PtPdSn8 in C222 (+2% uniaxial strain along [100]) was studied in WC, where its density of states within about 0.2 eV of the Fermi level equals 0.339 states/eV per atom. Hg2MgS2Se in P3m1 was studied in PET-OMAD-S (machine-learned potential) (remark: without LO-TO splitting), where its top optical phonon equals 343 cm-1. Within DFT-PBE, Ba2TiSnO6 in Fm-3m (+1.5% biaxial strain in the (110) plane) is found to have a lowest optical phonon at the zone centre (negative if imaginary) of 104.9 cm⁻¹, a mean electronic relative permittivity of 5.395 and a long-wavelength refractive index (mean over directions) of 2.323. CdCaPF in P4/nmm was studied in rVV10, where its bulk modulus equals 59 GPa.